Simulation summary

| formula | system | functional | remark | out-of-plane electric field E<sub>film</sub> (negative if opposed to the polarization P) [MV/cm] |
|---|---|---|---|---|
| Ir(001)/P4mm-PbZr<sub>0.5</sub>Ti<sub>0.5</sub>O<sub>3</sub>(001)/Ir(001) junction in short circuit | 16 cation planes thick, ending in (Zr,Ti)O2 below and PbO above, ordered alloy, fcc Ir strained to fit the film, abrupt single-domain model, polarized toward the top interface | r²SCAN+rVV10 | not checked against measurements | 0.7 |
| a shorted capacitor of polar (Pca21) HfO2 (001) between W(110) electrodes | 8 cation planes thick, bcc W strained to fit the film, abrupt single-domain model, polarization counted from cubic fluorite, with 1 O removed for each outermost cation at its top interface, polarized away from the top interface | r²SCAN+rVV10 | not checked against measurements | 3.7 |
| a shorted capacitor of polar (Pca21) Hf0.5Zr0.5O2 (001) between Ta-ended TaN(111) electrodes | 8 cation planes thick, ordered alloy, rock-salt TaN strained to fit the film, abrupt single-domain model, polarization counted from cubic fluorite, with 1/2 O removed and 1/2 N added for each outermost cation at its top interface, polarized away from the top interface | LDA on r²SCAN+rVV10 geometries | not checked against measurements; an electrode reconstructed | 2.4 |
| polar orthorhombic Hf<sub>0.5</sub>Zr<sub>0.5</sub>O<sub>2</sub>(111) thin film (space group Pca2_1) with rhodium (111) top and bottom electrodes shorted together | 6 cation planes thick, ordered alloy, fcc Rh strained to fit the film, abrupt single-domain model, polarization counted from cubic fluorite, with 1/2 O removed and 1/2 N added for each outermost cation at its top interface, polarized toward the top interface | r²SCAN+rVV10 | not checked against measurements | -1.9 |
| shorted metal-ferroelectric-metal structure of Pca2_1 Hf<sub>0.5</sub>Zr<sub>0.5</sub>O<sub>2</sub>(001) with Ti-terminated TiN(111) as top and bottom electrodes | 8 cation planes thick, ordered alloy, rock-salt TiN strained to the film, abrupt single-domain model, polarization relative to cubic fluorite, Ru in place of the metal of the electrode's first plane at the top interface, polarized toward the top interface | RPBE on r²SCAN+rVV10 geometries | not checked against measurements | 8.4 |
| (001)-oriented polar orthorhombic Hf<sub>0.5</sub>Zr<sub>0.5</sub>O<sub>2</sub> (space group Pca2_1) between short-circuited (110)-oriented molybdenum electrodes | single-domain ordered alloy film of 8 cation planes at a biaxial strain of -2%, atomically sharp contacts to bcc molybdenum strained to match it, polarization with respect to the cubic fluorite phase | TASK on r²SCAN+rVV10 geometries | not checked against measurements | 1.5 |
| short-circuited TiN(001)/KNbO<sub>3</sub>(001)/TiN(001) heterostructure with KNbO<sub>3</sub> in the tetragonal P4mm phase | 16 cation planes thick, ending in NbO2 below and KO above, rock-salt TiN strained to fit the film, started as one domain, polarized toward the top interface, polarity named as it started | PBEsol on r²SCAN+rVV10 geometries | not checked against measurements; the electrode is strained by up to 6.0%; the film split into two opposed domains, so its polarization and field are only means; carriers spilled into the film in r2SCAN+rVV10, so barriers and fields reflect a pinned band edge, not the interface; rough, as the potential in the film isn't linear | -1.0 |
| short-circuited capacitor of orthorhombic Pca2_1 Hf<sub>0.5</sub>Zr<sub>0.5</sub>O<sub>2</sub>(001) with HfN(001) electrodes | d = 8 cation planes, ordered cation sublattice, B1-phase HfN strained to be commensurate with the film, one domain, abrupt junctions, P referred to the cubic fluorite parent phase | r²SCAN+rVV10 | not checked against measurements; the film became distorted at an interface | -5.5 |
| shorted metal-ferroelectric-metal structure of Pca2_1 ZrO<sub>2</sub>(001) with Ti-terminated TiC(111) as top and bottom electrodes | 8 cation layers thick, TiC (NaCl structure) strained to the film's in-plane lattice, single-domain state, abrupt interfaces, polarization zero at cubic fluorite | PBEsol on r²SCAN+rVV10 geometries | not checked against measurements; the film became distorted at an interface | -0.6 |
| tetragonal (P4mm) KNbO<sub>3</sub>(001) sandwiched between SrO-terminated SrNbO<sub>3</sub>(001) electrodes under short-circuit conditions | 17 cation planes thick, ending in NbO2, cubic perovskite SrNbO3 strained to fit the film, started as one domain, polarity named as it started | LDA on r²SCAN+rVV10 geometries | not checked against measurements; the film split into two opposed domains, so its polarization and field are only means; sensitive to the k-mesh; carriers spilled into the film in r2SCAN+rVV10, so barriers and fields reflect a pinned band edge, not the interface; rough, as the potential in the film isn't linear | 0.3 |
| shorted metal-ferroelectric-metal structure of Pca2_1 HfO<sub>2</sub>(001) with Zr-terminated ZrN(111) as top and bottom electrodes | 8 cation layers thick, ZrN (NaCl structure) strained to the film's in-plane lattice, single-domain state, abrupt interfaces, polarization zero at cubic fluorite | r²SCAN+rVV10 | not checked against measurements; the electrode is strained by up to 6.9% | -2.8 |
| a shorted capacitor of tetragonal (P4mm) PbZr0.5Ti0.5O3 (001) between VN(001) electrodes | 17 cation planes thick, ending in PbO, ordered alloy, rock-salt VN strained to fit the film, abrupt single-domain model | RPBE on r²SCAN+rVV10 geometries | not checked against measurements; carriers spilled into the film in r2SCAN+rVV10, so barriers and fields reflect a pinned band edge, not the interface | 1.7 |